Calculated properties

When cubic Laves phase NbCr₂ is calculated with r2SCAN, the average Bader volume of Nb is 14.8 Å^3 and the average Bader volume of Cr is 13.3 Å^3. When Sc2AsTe in P63/mmc is calculated with r2SCAN, the average Bader volume of Sc is 11.7 Å^3, the average Bader volume of As is 31.3 Å^3 and the average Bader volume of Te is 36.7 Å^3. When La4Bi2SbP in P2/m is calculated with r²SCAN+rVV10, the average Bader volume of La is 24.3 Å^3, the average Bader volume of Bi is 45.8 Å^3, the average Bader volume of Sb is 43.5 Å^3 and the average Bader volume of P is 36.8 Å^3. When NiSnGe in Pnma is calculated with r2SCAN, the average Bader volume of Ni is 14.0 Å^3, the average Bader volume of Sn is 20.8 Å^3 and the average Bader volume of Ge is 18.5 Å^3.